Computed values

r2SCAN predicts that monoclinic Sc3Sb2Te (C2/c, #15) has a mass density of 5.479 g/cm3, an average nearest-neighbor distance ⟨d_NN⟩ of 2.914 Å, an a-axis length of 7.215 Å, a unit-cell parameter b of 12.51 Å, a lattice constant c of 7.210 Å and an interaxial angle β in the conventional cell of 109.5 deg.